Q: What does PBEsol give for AlBAsSb in No. 25 (uniaxial strain ε = +1.5% along [001])?
A: The calculated bandgap is 0.00 eV.